Simulation summary

hydroxylated wz-ZnO(0001) (5.6 μ-OH nm⁻²), surface Zn atom (bonded to 4 O; 1.3 Å below the adsorbate-free surface's top heavy atom; one of 4 alike) beside reacted GaEt3 (split into C4H10Ga (on O) and C2H5 (on Zn)), 0.92 nm⁻² coverage / r2SCAN ΔSCF on r2SCAN+rVV10 geometries (remark: its lab check passed, but had no case like this; the slab has an unscreened polarization field; the slab's own field lowers the top's lines by roughly 0.2 eV against the substrate's; its calibration, in a metal, may not carry over; other products may be lower) / core-level Zn 2p3/2 binding energy (from the vacuum level of the adsorbate-free surface, calibrated to one measured line): 1024.51 eV
near-interface Ge vacancy in SiO₂/Si₀.₇₅Ge₀.₂₅(110) (Si₀.₇₅Ge₀.₂₅ pseudomorphic to Si), 4.8 Å from interface 1 on the Si₀.₇₅Ge₀.₂₅ side, at a site with 1 Ge and 3 Si nearest neighbours / HSE06 (remark: one site in one model; one charge is only metastable; the defect moves or rebonds away from this site; its rebonding leaves an atom further out short of a bond; not converged with the cell's size; this method missed its lab check) / vertical level above valence band of Si0.75Ge0.25 (charge -3 to -4): 1.46 eV / relaxation energy after the vertical transition (charge -3 to -4): 0.27 eV / vertical level above valence band of Si0.75Ge0.25 (charge -4 to -3): 1.03 eV / relaxation energy after the vertical transition (charge -4 to -3): 0.15 eV / mass-weighted displacement ΔQ between the charge states (-3/-4): 3.4 amu^½ Å
diamond cubic silicon (Fd-3m), substitutional Tc (Tc_Si), net spin moment: 1 μB for charge 0, 0 μB for charge -1 / DD-r2SCAN / mass-weighted displacement ΔQ between the charge states (0/-1): 0.63 amu^½ Å / largest displacement of an atom between the charge states (0/-1): 0.04 Å
gas-phase ion-pair formation e⁻ + Ir(iPr-amd)(C2H4) → Ir(C2H4)⁻ + iPr-amd⁺ (rearranged) + e⁻, iPr-amd: N,N'-diisopropylacetamidinato / ωB97M-V//ωB97X-D3(BJ) (remark: not checked against measurements; a ground state's spin is unsure; spin-contaminated) / thermochemical threshold energy at 0 K: 8.76 eV
amorphous Ta2O5 with 4.7 OH per nm², etch step *Ta + *OH + HCl(g) → *Ta-Cl + H2O(g) (HCl turning OH into H2O), 1.27 nm² cell / rev-vdW-DF2//r2SCAN+rVV10 (remark: not checked against measurements; one patch of a glass that a learned potential made; the surface is metastable, as it has a lower form) / adsorption energy before reaction (negative if bound): -0.44 eV / reaction energy (from the separated reactants to the separated products): 0.70 eV / reaction energy (from the separated reactants to the separated products, at the best site found): -0.42 eV / reaction energy (from the separated reactants to the adsorbed products, before desorption): -0.49 eV
ordered Mg₀.₅Zn₀.₅Se (P-4m2), Ta interstitial (Taᵢ), atomically ordered alloy / DD-RSH-CAM (remark: a lower state may be missing; this method missed its lab check on levels) / zero phonon line (hole capture at charge +1): 2.78 eV / relaxation energy (hole capture at charge +1): 0.68 eV / mean phonon energy (hole capture at charge +1): 18 meV / lower bound on the Huang Rhys factor (hole capture at charge +1): 36.7 / classical barrier to nonradiative capture (hole capture at charge +1): 1.63 eV / emission peak if radiative (hole capture at charge +1): 2.10 eV
rutile SnO2 (P42/mnm), Al on Sn's site next to Nb on Sn's site, charge +1, spin 1/2, about Cs symmetry, nucleus: Nb with 6 O at 1.89 to 2.08 Å, part of the defect, 4.69 Å from the atom with the most spin / DD-PBE0 on HSE06 geometries / net spin on the atom (in its Voronoi cell): 0.000 electrons
amorphous In-Ga-Zn oxide (In:Ga:Zn = 3:1:2), In atom (bonded to 6 O; 2.64 Å from the defect) at interstitial H (charge +1; as a hydroxyl; nearest metals In at 2.5 Å, Ga at 2.5 Å, In at 2.6 Å, In at 2.7 Å and Zn at 2.8 Å) / HSE06 on r2SCAN geometries (remark: such values missed their lab check, which had only other elements; a learned potential made the glass) / quadrupole coupling C_Q of ¹¹⁵In: -313 MHz
gas-phase protonolysis TS for SnH₃(CH₃) + H₂ → SnH₄ + CH₄, singlet pathway / ωB97X-D3(BJ) / H-C distance (forming bond): 1.40 Å / H-C Mayer bond order (forming bond): 0.36
a-InGaZnO₄ (cooling rate 270 K/ps), O atom (neighbours Zn at 2.01 Å (which has 4 O), Zn at 2.05 Å (4 O), Zn at 2.05 Å (4 O), In at 2.19 Å (6 O)), quenched, defect-free, sample ID 5, 1 eV broadening applied, energy calibrant: measured ZnO peak / r2SCAN with a full core hole (remark: such values missed their lab check; a learned potential made the glass) / onset of the O K-edge absorption (where the cross-section reaches 0.25 Mb): 531.46 eV / centroid of the O K-edge absorption (over 528 to 548 eV): 538.39 eV / peak energy of the O K-edge absorption (1st of 4 peaks): 534.3 eV / peak energy of the O K-edge absorption (2nd of 4 peaks): 536.2 eV / peak energy of the O K-edge absorption (3rd of 4 peaks): 541.7 eV / peak energy of the O K-edge absorption (4th of 4 peaks): 544.7 eV
the reaction CH3CH2I* → CH3CHI* + H* on Ru(0001) precovered with 9.8 CO per nm², 1.02 nm² cell / harmonic transition-state theory on optB88-vdW//rev-vdW-DF2 (remark: the same calculation in rev-vdW-DF2 missed its lab check on clean surfaces' barriers; an adsorbed state may be short-lived; further bonds break past the saddle) / log10 of the backward rate constant in s⁻¹ (300 °C, per site at unit coverages): 9.0
amorphous HfO₂ with 6.7 × 10¹⁴ OH groups/cm², reaction O-H* + TiCl4 → O-TiCl3* + HCl (first ligand exchange), cell area 1.19 nm² / r2SCAN+rVV10 (remark: one patch of a glass that a learned potential made) / zero-point correction to the adsorption energy before reaction: 0.03 eV / zero-point correction to the reaction energy (from the separated reactants to the separated products): -0.12 eV
isolated Sb adatom at the B-type step (triangular microfacet) on Pt(111) / PBEsol (remark: the same calculation in r2SCAN+rVV10 missed its lab check on barriers) / hopping barrier on the upper terrace: 0.309 eV / hopping barrier along the step's foot: 0.600 eV / barrier for descending the step by a hop, from its upper edge: 0.638 eV / Ehrlich-Schwoebel barrier by a hop (descent saddle less terrace saddle): 0.357 eV / barrier for descending the step by exchange, from its upper edge: 0.695 eV / Ehrlich-Schwoebel barrier by exchange (descent saddle less terrace saddle): 0.414 eV
(CH₃)₂NNH₂(ad) on a Mo(110) slab preloaded with 2.3 C5H4Et groups per nm², supercell area of 1.75 nm² / optB88-vdW//rev-vdW-DF2 (remark: the same calculation in rev-vdW-DF2 missed its lab check on clean surfaces; the clean surface's cell may differ in width) / change in adsorption energy from the clean surface (positive if weaker): 0.80 eV
Ti(CH3)2Cp2 adsorbed on Si-terminated C54-TiSi2(111) precovered with 5.5 I per nm², supercell area of 1.82 nm² / rev-vdW-DF2 (remark: the surface itself rearranges) / longest Ti-C bond length within the adsorbate: 2.44 Å / longest C-C bond length within the adsorbate: 1.43 Å
short-circuited metal-ferroelectric-metal capacitor of P4mm PbTiO₃(001) with RuO₂-terminated SrRuO₃(001) as the metal, 17 cation planes thick, ending in PbO, cubic perovskite SrRuO3 strained to fit the film, abrupt single-domain model, with La in place of all the outermost cations at its top interface, polarized away from the top interface, reached by spontaneous reversal from the opposite polarity / TASK on r2SCAN+rVV10 geometries (remark: the same calculation in HSE06 missed its lab check; sensitive to spin; carriers spilled into the film in r2SCAN+rVV10, so barriers and fields reflect a pinned band edge, not the interface) / electron barrier (interface that the polarization points away from): 0.96 eV / electron barrier (interface that the polarization points toward): 0.02 eV / hole barrier (interface that the polarization points away from): 1.56 eV / hole barrier (interface that the polarization points toward): 2.50 eV
monoclinic ZrO2 (P21/c), Cl on O's site next to Hf on Zr's site, charge 0, spin 1/2, on the O site with 3 Zr at a mean 2.09 Å, about C1 symmetry, nucleus: Zr with 7 O at 2.06 to 2.30 Å, 3.3 Å from the atom with the most spin / PBEsol on HSE06 geometries (remark: hardly checked against measurements for such a metal; the orbital term is left out, and may be large; the isotropic part lacks core polarization) / axial ⁹¹Zr hyperfine coupling b (A∥ = a + 2b): -0.98 MHz
V_Si near the interface of SiO₂ on strain-relaxed Si₀.₂₅Ge₀.₇₅(001), 8.0 Å from interface 1 on the Si₀.₂₅Ge₀.₇₅ side, at a site with 3 Ge and 1 Si nearest neighbours / HISS (remark: one site in one model; includes a wider rearrangement of the stack; the carrier is trapped on other atoms nearby; not converged with the cell's size; the same calculation in HSE06 missed its lab check) / transition level above valence band of Si0.25Ge0.75 (+1/0): 0.11 eV
amorphous In-Zn oxide (In:Zn = 1:3), O atom (neighbours Zn at 1.87 Å (which has 4 O), Zn at 1.92 Å (4 O), Zn at 1.96 Å (4 O); 3.88 Å from the defect) at an O vacancy holding one H (charge -1; as H on metal; the missing O was bonded to 1 In and 3 Zn; nearest metals In at 1.5 Å, Zn at 1.8 Å, Zn at 1.9 Å, Zn at 2.2 Å and In at 3.3 Å) / HSE06 on r2SCAN geometries (remark: such values missed their lab check; a learned potential made the glass; it may ionize in a larger cell; metals trap two of the electrons, and in HSE06 such forms are almost never as stable as charge +1) / quadrupole coupling C_Q of ¹⁷O: 4.38 MHz / field-gradient asymmetry η: 0.65
gaseous PCl2(NEt2), name: dichloro(diethylamino)phosphine / binary-encounter-Bethe (BEB) theory on G0W0 levels//ωB97X-D3(BJ) (remark: not checked against measurements) / total electron-impact ionization cross section at 10 eV: 0.105 Å² / total electron-impact ionization cross section at 12 eV: 0.826 Å² / total electron-impact ionization cross section at 15 eV: 3.36 Å² / total electron-impact ionization cross section at 20 eV: 8.93 Å² / total electron-impact ionization cross section at 30 eV: 16.8 Å² / total electron-impact ionization cross section at 50 eV: 23.1 Å²
single niobium solute atom on a substitutional site 1.9 Å below the (100) surface of palladium / BEEF-vdW on rescaled rev-vdW-DF2 geometries (remark: the same calculation in rev-vdW-DF2 missed its lab check on pure metals) / substitution energy (Nb taken from solid Nb, Pd returned to solid Pd): -2.83 eV / segregation energy (from the like site 3.9 Å deep, negative if this site is favored): -0.16 eV
amorphous phase of In-Ga-Zn-O with 3:2:1 cation stoichiometry, O atom (bonded to 2 In and 1 Ga; 2.87 Å from the defect) at an O vacancy holding two H (charge +2; as one H on metal and a hydroxyl; the missing O was bonded to 2 In, 1 Ga and 1 Zn; nearest metals Zn at 1.8 Å, Ga at 1.9 Å, In at 2.8 Å, In at 2.8 Å and In at 3.2 Å) / LAK on r2SCAN geometries (remark: such values missed their lab check; a learned potential made the glass) / quadrupole coupling C_Q of ¹⁷O: 3.22 MHz
amorphous In-Ga-Zn oxide (In:Ga:Zn = 2:3:1), O atom (bonded to 1 In and 2 Ga at 1.87 to 2.14 Å), defect-free, quenched sample 8 / r2SCAN with semicore states (remark: such values missed their lab check; a learned potential made the glass) / quadrupole coupling C_Q of ¹⁷O: 5.60 MHz
hydroxylated α-Al2O3(0001), with 15.3 bridging OH per nm², band of the O-H stretch of weakly hydrogen-bonded OH bonded to two Al (2 modes per cell) at the reacting site after the step O-H* + HfCl4 → O-HfCl3* + HCl, 1.4 nm² cell / PBEsol (remark: such values missed their lab check in r2SCAN+rVV10; the product may have lower forms) / harmonic wavenumber (intensity-weighted mean): 3553 cm-1
the reaction Ti(N(CH3)2)2(NH3)Cl2* → Ti(N(CH3)2)2(NH2)Cl2* + H* on N/Ti-terminated TiN(100) / RPBE//rev-vdW-DF2 (remark: this method puts whole depositions too far uphill) / reaction energy (each species adsorbed separately): 0.45 eV
β-Si₃N₄(0001) terminated with 6.0 NH₂ and 6.0 NH groups per nm², reaction N-H* + HfCl4 → N-HfCl3* + HCl (first ligand exchange), 1.50 nm² supercell / RPBE//r2SCAN+rVV10 (remark: not checked against measurements) / adsorption energy before reaction (negative if bound): -0.07 eV
α-quartz silica, Sn–Zr complex (Sn_Si–Zr_Si), global-minimum configuration found for each charge state / r2SCAN (remark: the pair may not be bound; not checked against measurements) / relaxation volume (charge 0): 34.7 Å³ / slope of the formation energy with tensile biaxial strain in the (001) plane (charge 0): -149 meV/% / slope of the formation energy with tensile strain under uniaxial stress along [100] (charge 0, minimum over orientations): -96 meV/% / slope of the formation energy with tensile strain under uniaxial stress along [100] (charge 0, maximum over orientations): -23 meV/%
amorphous ternary oxide containing indium and gallium in a mole ratio of 1 to 2, Ga atom (bonded to 5 O; to 4 O without the defect; 2.40 Å from the defect) at interstitial H (charge -1; as a hydroxyl; nearest metals Ga at 2.4 Å, Ga at 2.4 Å, Ga at 2.5 Å, In at 2.6 Å and Ga at 3.1 Å) / r2SCAN (remark: not checked against measurements; a learned potential made the glass; metals trap two of the electrons, and in HSE06 such forms are almost never as stable as charge +1; includes a lasting rearrangement of the glass; without the cell's charged background, about 0.2 eV higher per unit of positive charge; with the core hole its sign may differ) / initial-state Ga 1s binding-energy shift (relative to its element's mean in the defect-free film): 0.05 eV / initial-state Ga 1s binding-energy shift (relative to the same atom without the defect): -0.42 eV
ZrSiO4 (I41/amd), Al on Si's site next to P on Si's site, charge +1, spin 1/2, about Cs symmetry / r2SCAN on HSE06 geometries / net spin on all the Al atoms: -0.01 electrons / net spin on all the O atoms: 1.04 electrons / net spin on all the P atoms: 0.00 electrons / net spin on all the Si atoms: 0.00 electrons / net spin on all the Zr atoms: -0.03 electrons
2H-WS2 (P63/mmc), vacancy of W next to interstitial H, 2H polytype, at the measured lattice, charge 0, Cs symmetry, local vibrational mode: the highest of 3, mainly a stretch of S-H / HSE06 / harmonic wavenumber: 2612 cm-1
interstitial Cl in non-crystalline Ga-Zn oxide of metal ratio Ga:Zn = 5:1, mean value over the sites / HISS + transition-state theory with r2SCAN prefactors (remark: a learned potential made the glass; not checked against measurements; a lower hop is often missed; one hop doesn't show how mobile it is) / log10 of the lowest-barrier hop's rate per second (charge -1, Cl moves to another place, at 100 °C): -4.8 / log10 of the lowest-barrier hop's rate per second (charge -1, Cl moves to another place, at 250 °C): 0.4 / log10 of the lowest-barrier hop's rate per second (charge -1, Cl moves to another place, at 400 °C): 3.3
hexagonal lanthanum oxide, Sb at the La position (Sb_La), charge +1, spin 1/2, about C3v symmetry, nucleus: O with 1 Sb at 1.99 Å and 3 La at 2.44 to 2.45 Å, 1.99 Å from the atom with the most spin / HSE06 (remark: this charge is never the stable one) / net p spin on the atom (in its PAW sphere): -0.006 electrons